Calculated properties

- AgAl3 (C2/m, monoclinic), (100) facet, 14.3 Å film: GGA-PBEsol (remark: doubtful: it includes the strain energy of another functional's geometry) surface energy per unit area 0.83 J m-2
- HfZrS4 (P-3m1), As substituting for S (next to 3 Zr), 1 in 16: rev-vdW-DF2 substitution energy E_sub 2.73 eV
- RhCo (C2/m, monoclinic): GGA-PBEsol average volume per atom 12.2 Å^3/atom
- BaCaGa4O8 (Imm2, orthorhombic), substitutional chlorine impurity at the oxygen site (site 1 of 3), 12.5% Cl: GGA-PBEsol unit-cell edge length a 8.501 Å, lattice constant b 9.364 Å, unit-cell edge length c 5.442 Å, doped-site bond distance d_avg, averaged over the 2 nearest neighbours 2.412 Å, ΔV/V (per-atom volumes) 11.44 %
- rutile-type iridium dioxide: LDA density of states N(E) averaged over approximately E_F ± 0.4 eV 0.489 states/eV per atom
- Pb2TeS (R-3m, rhombohedral), substitutional chlorine impurity at the sulfur site, 1 in 7: LDA (remark: doubtful: it includes the strain energy of another functional's geometry) substitution energy E_sub -0.21 eV
- SnSiGe2 (I-42d, tetragonal), (110) facet, 6.3 Å film, hydrogen-capped: HSE06@PBE ionisation energy 5.05 eV
- NiCu2Al3 (P2/m, monoclinic), neutral nickel-site vacancy, 24-atom cell: r²SCAN density of states N(E) averaged over approximately E_F ± 0.4 eV 0.197 states/eV per atom